DFT results

Hf-site Ta in polar orthorhombic hafnium dioxide (space group Pca21, #29) (charge -2, spin 1/2, about C1 symmetry, nucleus: Hf with 7 O at 2.07 to 2.21 Å, 3.51 Å from the atom with the most spin) was studied in HSE06 (remark: hardly checked against measurements for such a metal; this charge is never the stable one; the electron may be partly the host's own; the isotropic part lacks core polarization), where its smallest-magnitude principal value of the ¹⁷⁷Hf hyperfine tensor equals 6.04 MHz, its ¹⁷⁷Hf principal hyperfine coupling constant (middle by magnitude) equals 6.62 MHz and its principal component of A(¹⁷⁷Hf) with the largest absolute value equals 7.09 MHz.